nickel tungsten oxide (space group P2/c, #13), -2.4% axial strain in the [001] direction by r²SCAN → longest distance from O to its first shell of neighbours 2.124 Å, mean transverse strain 0.768 %
Bi4 Br1 N1 O4 (space group C2/m, #12), -1.5% axial strain in the [010] direction by PBEsol → longest distance from O to its first shell of neighbours 2.465 Å, mean transverse strain 0.488 %
theta-aluminum(III) oxide, biaxially strained by -0.8% in the (001) plane by PBEsol → longest distance from O to its first shell of neighbours 1.990 Å, strain normal to the (001) plane 0.457 %
Ge1 O6 Si2 (space group C222, #21), +1.5% axial strain in the [010] direction by PBE → longest distance from O to its first shell of neighbours 1.761 Å, mean transverse strain -0.488 %